Computed values

Formula & Space group & System & Functional & Remark & Temperature at which the structure becomes fully disordered in a cluster expansion trained on machine-learning potential energies [K] \\
\hline
MnNiGe & P4/nmm, No. 129 & pair: Mn Ni & PET-OMATPES, in a cluster expansion on structures that the potential relaxed and DFT didn't & or higher & 4000 \\
GeAsTe & R3m & pair: As Ge & PET-MAD, in a cluster expansion on structures that the potential relaxed and DFT didn't & or higher & 4000 \\